Calculated properties

[LDA] FeCo₇(11-20) surface [P-6m2, #187], 6.1 Å thick film (remark: doubtful: the cells may differ in a second way, such as a distortion that only some of them made, so their differences needn't come from the stated change): D(E) averaged from about 0.2 eV below to about 0.2 eV above E_F = 1.152 states/eV per atom
[HSE12s] KBiSSe(11-20) surface [R3m, #160], 10.4 Å thick film: calculated band gap = 1.94 eV
[r2SCAN+D4] In₃GaAs₄ [P3m1, #156]: E_f = -0.36 eV atom⁻¹
[r2SCAN0] Hg2ZnO3 [Cmc21], neutral Zn vacancy, 36-atom cell (remark: doubtful): total spin moment per cell = 2 μB